First-principles data

1. tetragonal RuCs2Br5Cl [I4mm]: r2SCAN+rVV10 energy of formation -1.28 eV/atom
2. triclinic MnV3P6O24 [P1]: r2SCAN+U shear modulus 48.7 GPa, Young's modulus 117 GPa, Poisson ratio 0.21, density 3.07 g/cm³, hydrostatic bulk modulus 66.1 GPa, universal anisotropy index 0.63